Within r²SCAN+SOC, a neutral Sn interstitial in GeSi3C3Sn (P1) (32-atom cell) is found to have a density of electronic states g(E) within roughly 0.4 eV on either side of the Fermi level of 0.131 states/eV per atom. Ba6NO3F2 (C2/m, no. 12) was studied in HISS, where its density of electronic states g(E) within roughly 0.4 eV on either side of the Fermi level equals 0.178 states/eV per atom.